DFT results

Formula, Space group, System, Functional, Remark, Result
a single Sb adatom on Zn(0001), -, -, GGA-PBEsol, the same calculation in r2SCAN+rVV10 missed its lab check on barriers, hopping diffusion barrier in the easiest direction 0.118 eV
Si3N4 on the polar faces of GaN, -, Si atom (bonded to 4 N at 1.68 to 1.96 Å; 2.4 Å from the defect's centre; 4.9 Å into the amorphous Si3N4 from the interface at the Ga face (0001) of GaN) at an N vacancy (charge +3; 3.7 Å into the amorphous Si3N4 from the interface at the Ga face (0001) of GaN) in a stack, PBEsol ΔSCF on HSE06 geometries, atoms' shifts narrowly missed their lab check; one small model of the interface; includes a wider rearrangement of the stack; a bond of the stack has broken; a lower structure may be missing; the frozen core made Si's shifts 12% too large in test molecules, core-level Si 2p binding-energy shift (relative to the mean line inside the amorphous Si3N4 without the defect) 1.01 eV; initial-state part of the Si 2p shift (relative to the mean line inside the amorphous Si3N4 without the defect) 1.04 eV; final-state (screening) part of the Si 2p shift (relative to the mean line inside the amorphous Si3N4 without the defect) -0.03 eV
alpha-quartz SiO2, P3221, "Ge on Si's site next to Hf on Si's site, charge -1, spin 1/2, about C1 symmetry, nucleus: Si with 4 O at 1.59 to 1.64 Å, 3.08 Å from the atom with the most spin", DD-PBE0 on HSE06 geometries, "a lower, rearranged state exists; the isotropic part lacks core polarization", isotropic ²⁹Si hyperfine coupling a -15.6 MHz; axial ²⁹Si hyperfine coupling b (A∥ = a + 2b) -2.13 MHz
the reaction Al(CH3CH(CH2)CH3)2(Cp)* → Al(CH3CH(CH2)CH3)(Cp)* + CH3CH(CH2)CH3* on Al-terminated Ni2Al3(10-11), -, -, RPBE//rev-vdW-DF2, "this method puts whole depositions too far uphill; an adsorbate's ring lies on the surface, and has nearly left its metal", reaction energy (each species adsorbed separately) -0.44 eV
zinc blende AlN with As on 4.17% of the anion sites, -, "stress-free, Al48N46As2 cell", r2SCAN meta-GGA, not checked against measurements, lattice constant a 4.421 Å
monolayer of GaSe atop a polar Al2Se3 monolayer isostructural with α-In2Se3, -, "1×1 on 1×1 unit cells, polar layer strained to match, value with its dipole toward GaSe minus value with it pointing away", r²SCAN+rVV10, not checked against measurements, change in energy 0.51 meV/Å²; change in the electrostatic potential step (vacuum above minus below) 3.831 V; change in the mean electrostatic potential at GaSe's atoms relative to the polar layer's 1.894 V
rock salt-type AlN:Nd (4.17% of cations), -, "fully relaxed Al46Nd2N48 supercell, one special quasi-random structure", HSE06 on r²SCAN+rVV10 geometries, not checked against measurements; 4f levels left out, highest filled level relative to the wurtzite phase's (aligned at the anions) 0.70 eV; lowest empty level relative to the wurtzite phase's (aligned at the anions) 0.58 eV
monolayer of HfSe2 atop a polar In2Te3 monolayer isostructural with α-In2Se3, -, "commensurate 2×2/√3×√3 heterobilayer, twist angle 30°, strain applied to the polar layer, whose dipole points at HfSe2 on its 4-fold coordinated face", HSE06-D3(BJ) on r²SCAN+rVV10 geometries, not checked against measurements, electrostatic potential step (vacuum above minus below) 0.975 V
reaction Ir(CH2CHCHCH2)(Cp)* → Ir(CH2CHCCH2)(Cp)* + H* on Ir(111) precovered with 5.6 CO per nm², -, supercell area of 1.61 nm², harmonic transition-state theory on rev-vdW-DF2, "this method missed its lab check on clean surfaces' barriers; the barrier may be too low, as DFT didn't follow the whole path; the saddle is mainly another motion than the bond's breaking; may be too fast, as any rise to the separated fragments isn't counted", log10 of the forward rate constant in s⁻¹ (200 °C) 10.5; log10 of the forward rate constant in s⁻¹ (300 °C) 10.9; log10 of the forward rate constant in s⁻¹ (400 °C) 11.2
gas-phase dissociative electron attachment e⁻ + W(C2Me2)(CO)5 → W(CO)5⁻ + MeC≡CMe, -, C2Me2: 2-butyne, ωB97M-V//ωB97X-D3(BJ), not checked against measurements, thermochemical threshold energy at 0 K -0.68 eV
TiN, Fm-3m, interstitial Os, optB86b-vdW on r²SCAN geometries, not checked against measurements, solution energy (against bulk Os) 10.83 eV
the reaction Si2Cl6* → 2 SiCl3* on Si-terminated Mo3Si(110) precovered with 3.0 PF3 per nm², -, 1.35 nm² cell, rev-vdW-DF2, "this method missed its lab check on clean surfaces' barriers; the layer rearranges into a higher form than its reference, and a lower one may exist; only an estimate, as no saddle converged; it binds differently on the clean surface; the clean surface's value is doubtful", "energy of the transition state less that on the clean surface, both relative to the gas 0.61 eV"
GB diffusion of Zr in the Σ5 (210)[001] symmetric tilt GB of fcc Al, -, -, GGA-PBEsol, the same calculation in r2SCAN missed its lab check; may depend on the cell's width, "activation energy in the easiest direction minus the bulk's -0.66 eV; activation energy in the easiest direction minus the bulk's, plus the segregation energy -0.98 eV"
monoclinic (P21/c) ZrO2 with S on 1.56% of the anion sites, -, "stress-free, Zr32O63S cell", HSE06 hybrid DFT, not checked against measurements, mean optical permittivity 4.63
"aqueous conversion of [Ce(NCS)(H2O)7]²⁺ (dodecahedral, doublet, ligand bound by 1 N) to [Ce(NCS)(H2O)8]²⁺ (capped square antiprismatic, doublet, ligand bound by 1 N)", -, "balanced by liquid water; ligand, in any protonation state: thiocyanate", r²SCAN-D4/SMD//B3LYP-D4 with no outer waters, "not checked against measurements; Ce's f orbital was held fixed, which can move it by several kJ/mol", standard Gibbs energy change at 25 °C -1.3 kJ/mol
a free-standing (111) film of 5 cation layers cut from non-polar orthorhombic (Pbcn) HfO2, -, "indexed on a 4.9 × 5.7 × 5.2 Å cell, with 1 HF taken up on each face per 48 Å² cell", r²SCAN on r²SCAN+rVV10 geometries, not checked against measurements; it may have no barrier to the lower form; only metastable, "surface energy (mean of both faces, relative to the crystal and free HF at 0 K) 0.62 J/m2; energy relative to the bulk monoclinic (P21/c) phase and free HF at 0 K 278.2 meV per cation"
HfO2 (polar orthorhombic Pca2₁) doped with Sc on 6.25% of the cation sublattice and charge-balanced by vacancies on 1.56% of O sites, -, "film orientation (001), biaxial strain 0%, one Hf30Sc2O63 SQS, switching path: uniform, via tetragonal", GGA-PBEsol, not checked against measurements, "switching barrier 66.4 meV per formula unit; energy of the reversed state relative to the start, with the dopants left in place 5.4 meV per formula unit; spontaneous polarization (half the charge switched along c) 50.8 μC/cm²"
short-circuited W(110)/Pca2_1-Hf0.5Zr0.5O2(001)/W(110) heterostructure, -, "8 cation planes thick, ordered alloy, bcc W strained to fit the film, abrupt single-domain model, polarization counted from cubic fluorite, with Zr in place of all the outermost cations at its top interface, polarized toward the top interface", r²SCAN+rVV10, not checked against measurements, out-of-plane zero-field polarization of the structure in the film's middle (counted from cubic fluorite) 59.2 μC/cm²; electric displacement field in the film's middle 60.6 μC/cm²; out-of-plane strain in the film's middle (relative to the bulk at the same in-plane lattice) -0.3 %; mean out-of-plane polar cation-anion offset in the bulk 0.29 Å
zircon-type hafnium(IV) silicate, -, "(F_O + Ti_Hf) complex, charge +1, atom: Hf with 7 O at 2.04 to 2.33 Å and 1 F at 2.22 Å, 2.2 Å from the defect", PBEsol ΔSCF on r²SCAN geometries, "such values missed their lab check, which had only other elements; the frozen core may make Hf's shifts 10 to 20% too large", core-level Hf 4f binding-energy shift (relative to the perfect crystal) 0.53 eV
zircon-type ZrSiO4, -, "(Al_Si + F_O) complex, minimum-energy configuration at every charge state", DD-r²SCAN, not checked against measurements, lowest principal value of the elastic dipole (positive if it expands the crystal) (charge 0) 2.1 eV; middle principal value of the elastic dipole (positive if it expands the crystal) (charge 0) 6.4 eV; highest principal value of the elastic dipole (positive if it expands the crystal) (charge 0) 11.9 eV
molybdenum mononitride, "Pnma, orthorhombic", "In_N, Δμi ≤ 0 and vacancy E_f ≥ 0 as the only bounds on the rich limits, no limits from other compounds", PBEsol on r²SCAN geometries, "not checked against measurements; the perfect host can distort, which makes this less sure", "solution energy (Mo-rich, In from bulk In) 7.96 eV; solution energy (N-rich, In from bulk In) 9.03 eV"
*N2H4 + *I → *NH2NH + *HI over Mo/N-terminated β-phase Mo2N(001), -, -, harmonic transition-state theory on RPBE//rev-vdW-DF2, -, "log10 of the forward rate constant in s⁻¹ (200 °C, per site at unit coverages) -4.8; log10 of the forward rate constant in s⁻¹ (300 °C, per site at unit coverages) -1.6; log10 of the forward rate constant in s⁻¹ (400 °C, per site at unit coverages) 0.6; log10 of the backward rate constant in s⁻¹ (300 °C, per site at unit coverages) 11.4"
bare GaN(10-10), -, "surface N atom (bonded to 3 Ga, and to C of the adsorbate; level with the adsorbate-free surface's top heavy atom) beside intact adsorbed CO, coverage 1.01 per nm²", r²SCAN ΔSCF on r²SCAN+rVV10 geometries, "its lab check passed, but had no case like this", "core-level N 1s binding energy (from the vacuum level of the adsorbate-free surface, calibrated to one measured line) 402.01 eV; core-level N 1s binding-energy shift (relative to the substrate's own line) 0.22 eV; initial-state part of the N 1s shift (relative to the substrate's own line) -0.09 eV; final-state (screening) part of the N 1s shift (relative to the substrate's own line) 0.31 eV"
wurtzite AlN, P63mc, "C on N's site next to Hf on Al's site, in its lowest form at each charge", HSE06 hybrid DFT, a charge isn't stable at this strain; not checked against measurements, "change in formation energy at a hydrostatic volume change of +1.5% (charge -1, Fermi level at the valence band top) -265 meV; change in formation energy at +2% biaxial strain in the (001) plane (charge -1, Fermi level at the valence band top) -850 meV"
bare rutile GeO2(110), -, "etch step *GeF + HF(g) → *GeF-F + H (on 1 O) (HF splitting its H-F bond; once the site has reacted with 1 HF), 1.07 nm² cell", HSE06-D3(BJ)//r²SCAN+rVV10, not checked against measurements; sensitive to the slab's thickness, adsorption energy before reaction (negative if bound) -0.78 eV
a-InZnO (In:Zn = 1:2), -, "O atom (bonded to 1 In and 2 Zn; 3.56 Å from the defect) at an O vacancy holding one H (charge +1; as H on metal; the missing O was bonded to 1 In and 3 Zn; nearest metals Zn at 1.7 Å, Zn at 2.0 Å, Zn at 2.3 Å, In at 2.8 Å and In at 3.1 Å)", HSE06 on r²SCAN geometries, such values missed their lab check; a learned potential made the glass; includes a lasting rearrangement of the glass, quadrupole coupling C_Q of ¹⁷O 3.03 MHz
sinoite (disilicon dinitride oxide), -, "(F_O + P_Si) complex, charge -1, spin 1/2, about C1 symmetry, nucleus: P with 3 N at 1.74 to 2.13 Å and 1 Si at 2.49 Å, part of the defect and with the most spin", HSE06 hybrid DFT, this charge is never the stable one, net spin on the atom (in its Voronoi cell) 0.438 electrons; net s spin on the atom (in its PAW sphere) 0.016 electrons; net p spin on the atom (in its PAW sphere) 0.240 electrons; net d spin on the atom (in its PAW sphere) 0.032 electrons
amorphous In-Ga oxide (In:Ga = 1:5), -, "In atom (bonded to 6 O; 3.42 Å from the defect) (the lower in shift of 2 such) at interstitial H (charge -1; as H on metal; nearest metals Ga at 1.6 Å, Ga at 2.9 Å, In at 3.4 Å, In at 3.4 Å and Ga at 3.5 Å)", r2SCAN meta-GGA, "not checked against measurements; a learned potential made the glass; usually not the lowest form at this charge; without the cell's charged background, about 0.2 eV higher per unit of positive charge; with the core hole its sign may differ", initial-state In 1s binding-energy shift (relative to its element's mean in the defect-free film) -0.16 eV; initial-state In 1s binding-energy shift (relative to the same atom without the defect) 0.05 eV
"Si(111), with one H on each top Si atom", -, "etch step (*Si)3Si• + IF5(g) → (*Si)3SiF + IF4(g) (the dangling bond taking F from IF5), 1.15 nm² cell", HSE06-D3(BJ)//r²SCAN+rVV10 with a ωB97M-V cluster correction, r2SCAN+rVV10 missed its lab check on barriers; semilocal DFT tends to lower or remove radicals' barriers, activation barrier (from the adsorbed state) 0.27 eV; transition-state energy (relative to the separated reactants) 0.04 eV
product complex for the gas-phase ligand-exchange reaction NbH3F2 + SiH4 → NbH4F + SiH3F, -, singlet state, ωB97X-D3(BJ), -, Si-F distance (bond that the reaction forms) 1.61 Å; Si-F Mayer bond order (bond that the reaction forms) 1.10
a-InGaO (In:Ga = 2:1), -, "O atom (bonded to 3 In and 1 Ga; 3.21 Å from the defect) at an O vacancy (charge 0; the missing O was bonded to 3 In; nearest metals In at 1.6 Å, In at 1.9 Å, In at 2.3 Å, In at 3.3 Å and In at 3.5 Å)", r2SCAN meta-GGA, not checked against measurements; a learned potential made the glass; with the core hole its sign may differ, initial-state O 1s binding-energy shift (relative to its element's mean in the defect-free film) 0.70 eV; initial-state O 1s binding-energy shift (relative to the same atom without the defect) 0.11 eV
*SiCl2N(CH3)2 → *SiClN(CH3)2 + *Cl on the Si/Ti-terminated Ti5Si3(0001) facet, -, -, r²SCAN+rVV10//rev-vdW-DF2, "the same calculation in rev-vdW-DF2 missed its lab check; run without spin, with rev-vdW-DF2's change with spin added; the program warned about an electronic state; the barrier may be too low, as DFT didn't follow the whole path", activation barrier from the adsorbed reactant 0.97 eV